DFT results

Task: estimate the PBEsol result for BAl6P6Sb in R3m.
Answer: energy of formation -0.3 eV/atom